A C atom (in C8H19HfN2; bonded to 3 H and C; one of 4 alike) of the adsorbed product of the step O-Hf(NEt2)3* → O-Hf(NEt2)(NEtCHMe)* + HNEt2 (earlier: Hf(NEt2)4 binds at O-H and loses NEt2 as HNEt2) on α-cristobalite SiO2(101) with 4.9 single silanols per nm² (coverage 0.61 per nm²) was studied in HSE06 ΔSCF on r²SCAN+rVV10 geometries (remark: its lab check passed, but had no case like this; the product may have lower forms), where its C 1s XPS binding energy referred to the vacuum level of the surface before adsorption and calibrated to a single measured peak equals 289.86 eV.
An O atom (bonded to 2 Si at 1.60 to 1.70 Å with an angle of 152°; 2.3 Å from the defect's centre; 1.0 Å into the amorphous SiO2 from the Si/SiO2 interface at the channel's upper face) at interstitial H (charge -1; 0.9 Å into the amorphous SiO2 from the Si/SiO2 interface at the channel's upper face) in a stack of HfO<sub>2</sub>/SiO<sub>2</sub>/(001) Si heterostructure was studied in HSE06 ΔSCF (remark: atoms' shifts narrowly missed their lab check; one small model of the interface), where its O 1s chemical shift relative to the same atom in the absence of the defect equals -1.08 eV.
the gas-phase dissociative electron attachment e⁻ + IrO2(OH) → IrO2 + OH⁻ was studied in ωB97M-V//ωB97X-D3(BJ) (remark: not checked against measurements), where its thermochemical threshold E<sub>th</sub>(0 K) equals 1.73 eV.
Within r²SCAN+rVV10, the reaction Cl* + H* → HCl(g) (recombinative desorption; both atoms leave one Si atom) with both atoms from the first of two neighbouring top atoms that aren't dimerised (SiH-Cl and SiH-H) on otherwise H-covered Si(001)-2×1 with its in-plane lattice constant strained by −1.5% (2.29 nm² simulation cell) is found to have a ΔZPE‡ of -0.12 eV and a ΔZPE of reaction (to separated products) of -0.08 eV.
A C atom (bonded to 3 H and C; one of 2 alike) of intact adsorbed Ru(EtCp)2 on bare (-111) surface of monoclinic ZrO<sub>2</sub> (adsorption density 0.75 nm⁻²) was studied in HSE06 ΔSCF on r²SCAN+rVV10 geometries (remark: not checked against measurements), where its core-level C 1s binding-energy shift (relative to C bonded to 3 H and C in gaseous Ru(EtCp)2) equals -0.22 eV.
The reaction Zr(NMe2)4 → C8H23N4Zr* + H* (by C-H scission; Zr(NMe2)4 = tetrakis(dimethylamido)zirconium) at a full inhibitor layer of bis(dimethylamino)dimethylsilane (bound by SiMe2(NMe2)2 → SiC4H12N* + C2H6N*; 1.3 per nm²), less one molecule per cell, on clean W(110) surface (1.48 nm² periodic slab, gas held at 10 Pa) was studied in transition-state theory on optB88-vdW//r²SCAN+rVV10 (remark: not checked against measurements; its electronic state is in doubt; with estimated vibrations), where its Arrhenius activation energy of the reaction from the adsorbed state at 250 °C equals 0.42 eV, its lg(k/s⁻¹) for the reaction starting from the adsorbed state, 250 °C equals 9.1, its log10 of the reverse rate constant in s⁻¹ at 250 °C equals 4.8 and its log10 of the reaction probability at 250 °C equals 0.0.
Within RPBE//rev-vdW-DF2, the reaction CH2CH2OH* + O* → CHCH2OH* + OH* on Ru(0001) (remark: not checked against measurements) is found to have a reaction energy relative to isolated adsorbed species, without coadsorbate interactions of 0.48 eV.
Within ωB97M-V//PBE0-D3(BJ), gaseous Ga(NH2) is found to have a ground-state spin multiplicity of 1.
NbI* dissociation to Nb* and I* on the Si-terminated NbSi<sub>2</sub>(10-12) surface was studied in harmonic transition-state theory on optB88-vdW//rev-vdW-DF2 (remark: the same calculation in rev-vdW-DF2 missed its lab check on barriers), where its log10 k<sub>f</sub>(200 °C) in s⁻¹ equals 3.6, its log10 k<sub>f</sub>(300 °C) in s⁻¹ equals 5.1 and its log10 k<sub>f</sub>(400 °C) in s⁻¹ equals 6.2.
Within scalar-relativistic r²SCAN, a neutral Na atom interacting with a neutral Tc atom in vacuum (unrestricted formalism, lowest electronic state obtained) is found to have a number of unpaired electrons (n<sub>α</sub> − n<sub>β</sub>) at r = 0.2 Å of 4, a number of unpaired electrons (n<sub>α</sub> − n<sub>β</sub>) at r = 0.25 Å of 0.00, a number of unpaired electrons (n<sub>α</sub> − n<sub>β</sub>) at r = 0.3 Å of 0.00, a number of unpaired electrons (n<sub>α</sub> − n<sub>β</sub>) at r = 0.35 Å of 0.00, a number of unpaired electrons (n<sub>α</sub> − n<sub>β</sub>) at r = 0.4 Å of 0.00 and a number of unpaired electrons (n<sub>α</sub> − n<sub>β</sub>) at r = 0.45 Å of 2.
Within PBE0-D3(BJ)//ωB97X-D3(BJ), gas-phase abstraction from RhH(CO)<sub>4</sub> by OH to form Rh(CO)<sub>4</sub> and H<sub>2</sub>O (remark: the same calculation in ωB97M-V missed its lab check on transition metals' reaction enthalpies) is found to have a 298 K reaction enthalpy of -207.3 kJ/mol.
gaseous NbBr2⁺ (cation of: niobium dibromide) was studied in ωB97M-V//ωB97X-D3(BJ), where its spin multiplicity of the ground state equals 3.